## HfPd3Pt4 (Immm)
r2SCAN results
450 nm reflectance: 55 %
550 nm reflectance: 65 %
633 nm reflectance: 64 %
650 nm reflectance: 64 %

## DyGe2Rh2 (I4/mmm, no. 139)
r2SCAN results
450 nm reflectance: 44 %
550 nm reflectance: 50 %
633 nm reflectance: 53 %
650 nm reflectance: 54 %

## Au3GeIn (P21/m, no. 11)
r2SCAN results
450 nm reflectance: 66 %
550 nm reflectance: 69 %
633 nm reflectance: 72 %
650 nm reflectance: 71 %

## LaNi2Sn (Pnma, no. 62)
r2SCAN results
450 nm reflectance: 48 %
550 nm reflectance: 53 %
633 nm reflectance: 56 %
650 nm reflectance: 56 %

## CNbTa (C2/m, no. 12)
r2SCAN results
450 nm reflectance: 49 %
550 nm reflectance: 50 %
633 nm reflectance: 52 %
650 nm reflectance: 52 %

## Ir2PtW (Ama2, no. 40)
r2SCAN results
450 nm reflectance: 60 %
550 nm reflectance: 58 %
633 nm reflectance: 57 %
650 nm reflectance: 57 %

## Ga4Ir3Y2Zn (P-4m2, no. 115)
r2SCAN results
450 nm reflectance: 54 %
550 nm reflectance: 50 %
633 nm reflectance: 60 %
650 nm reflectance: 61 %

## Ba2Mg6Zn (C2/m, no. 12)
r2SCAN results
450 nm reflectance: 64 %
550 nm reflectance: 67 %
633 nm reflectance: 69 %
650 nm reflectance: 69 %

## LiCa2Si3 (Pnnm)
r2SCAN results
450 nm reflectance: 40 %
550 nm reflectance: 39 %
633 nm reflectance: 38 %
650 nm reflectance: 38 %

## La2Mg3In4 (Cmce)
r2SCAN results
450 nm reflectance: 58 %
550 nm reflectance: 62 %
633 nm reflectance: 64 %
650 nm reflectance: 64 %

## B4ErNi (Pbam, no. 55)
r2SCAN results
450 nm reflectance: 38 %
550 nm reflectance: 37 %
633 nm reflectance: 42 %
650 nm reflectance: 42 %

## Au3Ba3Zn8 (Immm, no. 71)
r2SCAN results
450 nm reflectance: 50 %
550 nm reflectance: 51 %
633 nm reflectance: 57 %
650 nm reflectance: 57 %

## MgPdSc (I4mm, no. 107)
r2SCAN results
450 nm reflectance: 46 %
550 nm reflectance: 48 %
633 nm reflectance: 55 %
650 nm reflectance: 55 %

## Au5Pd5Zn2 (C2/m, no. 12)
r2SCAN results
450 nm reflectance: 52 %
550 nm reflectance: 57 %
633 nm reflectance: 61 %
650 nm reflectance: 62 %

## ordered ZnIn1.5Ga4.5 (Immm, no. 71)
r2SCAN results
450 nm reflectance: 87 %
550 nm reflectance: 87 %
633 nm reflectance: 87 %
650 nm reflectance: 86 %

## Pt5Au (P4/mmm)
r2SCAN results
450 nm reflectance: 67 %
550 nm reflectance: 73 %
633 nm reflectance: 75 %
650 nm reflectance: 76 %